Calculated properties

## Ni2Mn3Cr [No. 38], under an applied pressure of 8 GPa
r2SCAN meta-GGA results
density of electronic states g(E) within roughly 0.2 eV on either side of the Fermi level: 1.205 states/eV per atom

## Hg7CdS6Se2 [No. 156]
MACE-MPA-0 (machine-learned potential) results
elastic constant C44: 11.96 GPa
VRH Poisson's ratio: 0.360
v_L (polycrystal): 3.049 km/s
polycrystalline transverse sound velocity: 1.425 km/s
Debye temperature Θ_D from the average sound velocity: 157.4 K

## CaRu2BPb2 [No. 123]
HSE06 hybrid DFT results
remark: doubtful: it includes the strain energy of another functional's geometry
formation energy: -0.18 eV/atom

## AlIn3YN5 [No. 44], keeping the ScIn3AlN5 lattice
r2SCAN meta-GGA results
CBM effective mass: 0.15 mₑ